crystal  space group  case  functional  remark  result
MnTiPb2O6  P4/mmm  -1% biaxial strain in the (001) plane  GGA-PBE  -  lattice parameter a 3.895 Å; unit-cell edge length c 7.866 Å; ρ 8.531 g/cm^3; mean nearest-neighbour distance 2.092 Å; shortest Mn–X distance (X in the first shell) 1.911 Å; maximum distance from Mn to its first-shell neighbors 1.948 Å
CuAsF4  R-3m  -  SevenNet-0 (machine-learned potential)  without LO-TO splitting  ω_max(Γ) 306 cm⁻¹
Co3Ir3MoTi  P-4m2  -  PW91  -  density of states within about 0.2 eV of the Fermi energy 0.656 states/eV per atom
NiPd  R-3m  +0.75% biaxial strain in the (0001) plane  CHGNet 0.3.0 (machine-learned potential)  -  volume per atom 13.5 Å3/atom
Ru2LaNaO6  P4/mmm  -  SevenNet-l3i5 (machine-learned potential)  -  compression modulus 169 GPa
MgGeN2  R3m  +1.5% biaxial strain in the (0001) plane, other dimensions held  GGA-PBEsol  without LO-TO splitting  ω_max(Γ) 801 cm⁻¹
PdIrGe2  Pmc2_1  -  GGA-PBE  -  density of states within about 0.2 eV of the Fermi energy 0.192 states/eV per atom
LiCaCuAl  F-43m  -  SevenNet-l3i5 (machine-learned potential)  -  longitudinal acoustic velocity (polycrystalline average) 4.756 km/s; speed of sound (shear waves, polycrystal) 2.320 km/s; ΘD (elastic) 295.5 K